First-principles data

Task: estimate the DFT (PBE) result for Cd₆Te₂S₃Se (Cm) (remark: doubtful: it includes the strain energy of another functional's geometry).
Answer: energy relative to the composition-weighted average of Cd₆S₅Se and Cd₆Te₅Se in their Cm forms 20.00 meV per atom

Task: estimate the DFT (PBE) result for Cd₆Te₄SSe (Cm) (remark: doubtful: it includes the strain energy of another functional's geometry).
Answer: energy relative to the composition-weighted average of Cd₆S₅Se and Cd₆Te₅Se in their Cm forms 11.65 meV per atom